First-principles data

Formula; Space group; Case; experimental value; Method; Remark; Result
ZnAl2O4 spinel; -; -; -; GLLB-SC; -; electron effective mass m* 0.39 mₑ
LaCr2B6; Immm; -; -; PBEsol; -; lowest optical phonon frequency at Γ (imaginary shown as negative) 179.6 cm⁻¹
InN; P-6m2; started as P-6m2; InN (P63mc): formation enthalpy -4.8 kcal/mol (298 K); PET-OMat-S (machine-learned potential); doubtful: it includes the strain energy of another functional's geometry; formation energy per atom 0.39 eV atom⁻¹
Ga4Al4P7As; P3m1; -1% uniaxial strain along [0001]; -; PBEsol; -; "unit cell dimension a 3.874 Å; c-axis lattice parameter 25.19 Å; crystal density 3.442 g/cm3; ⟨dNN⟩ 2.361 Å; min. P–1NN distance 2.347 Å; longest P–neighbour distance in the first coordination sphere 2.366 Å"